First-principles data

## V₂H (I4₁/amd)
DFT-r2SCAN results
magnitude of the H quadrupole coupling constant: 0.084 MHz
highest-frequency H NQR line: 0.063 MHz